DFT results

When the etch step (*O)Si(OH)3 + H2O(g) + H2O(g) → *OH + H2O(g) + Si(OH)4(g) (H2O breaking the last Si-O back bond, with a second H2O as the proton's relay; once the site has reacted with 1 H2O) on SiO₂(0001) (α-quartz, 9.7 geminal SiOH/nm²) (simulation box with 1.44 nm² in-plane area) is calculated with HSE06-D3(BJ)//r2SCAN+rVV10 with a CCSD(T) cluster correction (remark: not checked against measurements; a better way to the gas may need less), the energy cost of releasing both volatile products from the surface into the gas phase is 2.13 eV.
We ran ωB97M-V//r2SCAN+rVV10 on the etch step *Zn + *OH + HF(g) + H2O(g) → *Zn-F + H2O(g) + H2O(g) (HF turning OH into H2O, with H2O as the proton's relay, with its F going to Zn) on OH-terminated a-InGaZnO₄, 6.9 OH/nm² (periodic surface cell, 1.16 nm² in area) (remark: not checked against measurements; a better way to the gas may need less; one patch of a glass that a learned potential made; the surface is metastable, as it has a lower form) and found that its total desorption energy of both volatile products is 2.24 eV.
We ran ωB97M-V//r2SCAN+rVV10 on the etch step *Ga + *OH + HF(g) + H2O(g) → *Ga-F + H2O(g) + H2O(g) (HF turning OH into H2O, with H2O as the proton's relay) on GaAs(110), with one OH on each top Ga and one H on each top As (periodic surface cell, 1.35 nm² in area) (remark: not checked against measurements; a better way to the gas may need less; the surface is metastable, as it has a lower form) and found that its total desorption energy of both volatile products is 1.41 eV.
We ran ωB97M-V//r2SCAN+rVV10 on the etch step *Hf + *OH + HF(g) + H2O(g) → *Hf-F + H2O(g) + H2O(g) (HF turning OH into H2O, with H2O as the proton's relay) on OH-terminated a-HfO₂, 6.7 OH/nm² (periodic surface cell, 1.19 nm² in area) (remark: not checked against measurements; a better way to the gas may need less; one patch of a glass that a learned potential made) and found that its total desorption energy of both volatile products is 1.14 eV.